Computed values

crystal & system & method & remark & desorption energy of the etching product [eV] \\
\hline
clean In$_2$O$_3$(111), bixbyite (D5_3) structure & reaction InCl3(CO)2* + 3 H* (on O) → In vacancy holding 3 H + InCl3(CO)2(g) at a top In atom (originally bonded to 5 O), periodic surface cell, 1.78 nm² in area & rev-vdW-DF2//r2SCAN+rVV10 & not checked against measurements; a state may be metastable & 2.38 \\